DFT results

- Ti-W-Cu compound Ti2WCu in P4/mmm, No. 123: DFT (r2SCAN) near-Fermi-level density of states (DOS, window half-width ≈ 0.2 eV) 0.946 states/eV per atom, average Fermi velocity 3.417 10⁵ m/s, free-carrier plasma energy averaged over all directions 4.724 eV, ωp (basal plane) 4.904 eV, c-axis Drude plasma frequency 4.340 eV, ρ0λ averaged over transport directions 8.508 10⁻¹⁶ Ω m²
- YGaCO in R-3m: DFT (r2SCAN) atomic volume 13.7 Å^3/atom